crystal; system; theory; remark; result
gas-phase reaction Hf(CH3)2Cp2 + SiF(OH)(OSiH3)2 → Hf(OSiF(OSiH3)2)(CH3)Cp2 + CH4; "second reactant: a molecular model of a silanol beside a fluoride; surface modeled: silica"; transition-state theory with Eckart tunneling on ωB97M-V//ωB97X-D3(BJ); "not checked against measurements; overstated, as the saddle lies below the reactants"; "log10 k at 100 °C (high-pressure limit, k in cm³ molecule⁻¹ s⁻¹) -19.3; log10 k at 200 °C (high-pressure limit, k in cm³ molecule⁻¹ s⁻¹) -19.1; log10 k at 300 °C (high-pressure limit, k in cm³ molecule⁻¹ s⁻¹) -19.0; log10 k at 400 °C (high-pressure limit, k in cm³ molecule⁻¹ s⁻¹) -18.9"
N(CH3)2 ligand loss from adsorbed Al(N(CH3)2)(acac) giving surface-bound Al(acac) and N(CH3)2 species on RhAl(110) (Al/Rh-terminated); acac: acetylacetonate; harmonic transition-state theory on RPBE//rev-vdW-DF2; -; "log10 of the forward rate constant in s⁻¹ at 200 °C 5.7; log10 of the forward rate constant in s⁻¹ at 300 °C 7.1; log10 of the forward rate constant in s⁻¹ at 400 °C 8.1; log10 of the reverse reaction rate per site in s⁻¹ at unit coverages and 300 °C 10.2"
gaseous MoO2(NMe2)⁻; singlet, anion of: (dimethylamido)dioxomolybdenum; ωB97M-V//ωB97X-D3(BJ); -; singlet–triplet splitting ΔEST (triplet minus singlet, no ZPE) 0.32 eV
pristine Ru(0001); "reaction Ru(EtCp)2 → C14H17Ru* + H* (by C-H scission; Ru(EtCp)2 = bis(ethylcyclopentadienyl)ruthenium) at a full inhibitor layer of hexanethiol (bound by HexSH → C6H13S* + ½ H2; 5.7 per nm²), less one molecule per cell,, 1.57 nm² cell, gas at 10 Pa"; transition-state theory on rev-vdW-DF2//r²SCAN+rVV10; "not checked against measurements; with estimated vibrations"; "Arrhenius activation energy at 250 °C, relative to the adsorbed state 1.54 eV; log10 of the rate constant from the adsorbed state in s⁻¹ at 250 °C -2.0; base-10 logarithm of the reverse rate coefficient in s⁻¹ at 250 °C 6.1; log10 of the reactive uptake coefficient at 250 °C -16.5"
Si(001)-2x1:H; "reaction GeH4(g) + H* → GeH3* + H2(g) (exchange with a surface group; the molecule's Ge atom gives one of its own H atoms to the leaving group, and takes the surface's) at a surface Ge atom next to Ge, 2.36 nm² cell"; transition-state theory on HSE06-D3(BJ)//r²SCAN+rVV10; "not checked against measurements; a lower path may exist"; "log10 of the rate in s⁻¹ per unoccupied site for gas-phase reactant at 1 Torr crossing the barrier at 400 °C -9.0; log10 of the rate in s⁻¹ per unoccupied site for gas-phase reactant at 1 Torr crossing the barrier at 600 °C -5.7; log10 of the rate in s⁻¹ per unoccupied site for gas-phase reactant at 1 Torr crossing the barrier at 800 °C -3.6; log10 of the rate in s⁻¹ per unoccupied site for gas-phase reactant at 1 Torr crossing the barrier at 1000 °C -2.1; log10 k (s⁻¹) for barrier crossing from the adsorbed state, 400 °C -1.9; log10 k (s⁻¹) for barrier crossing from the adsorbed state, 600 °C 1.7"
M-phase (P21/c) ZrO2 (-111) film with 5 layers of metal ions and vacuum on both sides; with 2 × (O replaced by 2 F) on each face per 44 Å² cell; one-shot HSE06 on r²SCAN+rVV10 orbitals and geometries; "this method missed its lab check; the k-mesh can miss a band edge"; "depth of the bulk valence band maximum below the higher of the two surface vacuum levels 9.76 eV; E_vac − E_VBM(bulk) on the side with the lower vacuum level 8.97 eV"
cyclo[CH2CH2CH2CH2CH2CH2CH2CH] adsorbed on Al/Ir-terminated IrAl(110); -; RPBE//rev-vdW-DF2; the same calculation in rev-vdW-DF2 missed its lab check; ΔE_form (ref. CH4(g) and H2(g)) 7.93 eV
interstitial O at the asymmetric 35.4° grain boundary (1 -4 1)/(-11 -4 5) (Σ27) in bcc Mo; site ranked 27 of 87 from the most stable by a learned potential, 0.79 solute atoms per nm²; DFT (PBEsol); not checked against measurements; segregation energy, E_seg = E(segregated) − E(most stable site in bulk Mo) -1.94 eV
Si; complex formed by carbon at a substitutional site and copper at an interstitial site, net spin 1 μB at charge 0 and 0 μB at charge -1, in a metastable form at charge 0; HISS; "one charge is never the lowest (negative U); the pair isn't bound at some charges; one vibration describes it poorly; such barriers missed their lab check, and real ones can be far lower"; "classical electron trapping barrier from configuration-coordinate potential energy curves, defect charge 0 before capture 0.02 eV; Marcus electron-capture barrier, q = 0 0.01 eV; hole capture barrier from Marcus theory (initial charge state -1) 0.21 eV"
α-cristobalite SiO2(101) slab with single (Q3) silanols at a coverage of 4.9 nm⁻²; "N atom (in C4H12NO3Si; bonded to 2 C and Si; accepting an H bond from O) of the adsorbed product of the step O-SiMe2(NMe2)* + O3 → O-SiMe2(NMeCH2-OOOH)* (earlier: SiMe2(NMe2)2 binds at O-H and loses NMe2 as HNMe2), coverage 0.61 per nm²"; r²SCAN ΔSCF on r²SCAN+rVV10 geometries; "its lab check passed, but had no case like this; the product may have lower forms"; N 1s XPS binding energy referred to the vacuum level of the surface before adsorption and calibrated to a single measured peak 404.74 eV
a-SiCN:H with 39 at.% H (modeled as Si36N22C28H54); reaction Si-C + HBr → Si-Br + H-C of one molecule with one Si-C bond, at the bond with the lowest transition state found; r²SCAN on r²SCAN+rVV10 geometries; "barely checked against measurements; the glass is a bond-switching model; probably about 0.2 eV too low, to judge by coupled cluster on molecules; the molecule may have easier ways to react"; reaction barrier measured from the molecule's most stable state beside the bond 0.34 eV
wurtzite GaN with Sb on 4.17% of the cation sites; stress-free, one quasi-random Ga46Sb2N48 cell, single domain; hybrid DFT (HSE06); the same calculation in r2SCAN+rVV10 missed its lab check; "piezoelectric charge coefficient (d31) -1.1 pm/V; piezoelectric charge coefficient (d15) -2.8 pm/V"
slab model of the tetragonal HfO2 (101) surface (P42/nmc, free-standing, 6 cation layers); indexed on a 3.6 × 3.6 × 5.2 Å cell, bare, doped with 2 N for O and 1 O vacancy per 45 Å² cell, dopants in the outermost cation layer; r²SCAN+rVV10; "this method missed its lab check; the doped film is only metastable; the doped film is only metastable with the dopants in the middle"; seg. energy w.r.t. film centre (negative = favourable) -0.304 eV per N
amorphous phase of In-Ga-Zn-O with 1:3:6 cation stoichiometry; "Zn atom (bonded to 3 O; 2.72 Å from the defect) at an O vacancy (charge +2; the missing O was bonded to 4 Zn; nearest metals Zn at 2.2 Å, Zn at 2.3 Å, Zn at 2.5 Å, Zn at 2.6 Å and Zn at 2.7 Å)"; LAK on r²SCAN geometries; "such values missed their lab check; a learned potential made the glass"; ⁶⁷Zn NQCC (C_Q) 51.3 MHz
a-Si3N4 with 4.3 NH2/nm² and 4.3 NH/nm²; "reaction [C2H2N3]* + Hf(NMe2)4 → NMe2* + [C2H2N3]Hf(NMe2)3 (Hf(NMe2)4 = tetrakis(dimethylamido)hafnium) at a full inhibitor layer of 1,2,4-triazole (bound by triazole + NH2* → C2H2N3* + NH3; 3.4 per nm²), less one molecule per cell,, 1.16 nm² cell"; r²SCAN+rVV10; "one patch of a glass that a learned potential made; the slab has a lower form"; "Bader charge of the reacting Si atom at the transition state 3.04 e; Bader charge of the reacting Hf atom at the transition state 2.46 e"
a-InGaZnO4 model prepared by cooling at 270 K/ps; O atom (bonded to 2 In and 2 Zn at 1.97 to 2.19 Å), defect-free, quenched sample 5; r²SCAN with semicore states; "such values missed their lab check; a learned potential made the glass"; ¹⁷O quadrupole coupling constant (C_Q) -1.88 MHz
gas-phase reaction AlBr3(NH3) → AlBr3 + NH3; -; CCSD(T)//PBE0-D3(BJ); -; BDE_298 151.0 kJ/mol
SiCl4 adsorbed on Rh(111); -; RPBE//rev-vdW-DF2; the same calculation in rev-vdW-DF2 missed its lab check; "adsorption energy ΔE_ads (exothermic negative) 0.54 eV; ΔE_form with HCl, SiH4 and H2 gases as the energy reference -2.21 eV"
gas-phase reaction Al(iPr-fmd)3 → Al(iPr-fmd)2 + iPr-fmd; iPr-fmd: N,N'-diisopropylformamidinato; a collision-limit estimate on ωB97M-V//PBE0-D3(BJ); not checked against measurements; "upper-bound log10 k(p→∞) at 200 °C, with k in s⁻¹ -31.4; upper-bound log10 k(p→∞) at 300 °C, with k in s⁻¹ -22.0; upper-bound log10 k(p→∞) at 400 °C, with k in s⁻¹ -15.3"
dissociative attachment process e + TiOI → I + TiO⁻ in the gas phase; -; r²SCAN-D4//ωB97X-D3(BJ); not checked against measurements; 0 K thermochemical limit for the reaction 2.28 eV
the gas-phase reaction SnH3(NEt2) → SnH2(NEt2) + H; -; PBE0-D3(BJ); -; "BDE_298 281.8 kJ/mol; ΔS_rxn at 298 K and 1 bar 115 J/(mol K)"
amorphous phase of In-Ga-Zn-O with 4:2:3 cation stoichiometry; Zn atom (bonded to 4 O at 1.95 to 2.08 Å), defect-free, quenched sample 2; DFT (r2SCAN); "such values missed their lab check; a learned potential made the glass"; "⁶⁷Zn NQCC (C_Q) -16.5 MHz; asymmetry parameter η of the electric field gradient tensor 0.63"
cross-layer V_S–F_S complex in freestanding single-layer 2H-MoS2; -; dielectric-dependent range-separated hybrid r²SCAN; such values missed their lab check; "(0/+1) charge transition level above the VBM 1.10 eV; (0/+1) charge transition level below the CBM 1.65 eV; vacuum-aligned ε(+1/0) -5.56 eV; (−1/0) charge transition level above the VBM 2.18 eV; (−1/0) charge transition level below the CBM 0.57 eV; vacuum-aligned ε(0/-1) -4.48 eV"
splitting of cyclo[CH(SiCl2)CHCHCHCH]* into cyclopentadienyl* and SiCl2* on CsCl-type RuSi(110) with mixed Ru/Si termination; -; RPBE//rev-vdW-DF2; not checked against measurements; reaction energy with each species adsorbed separately 0.16 eV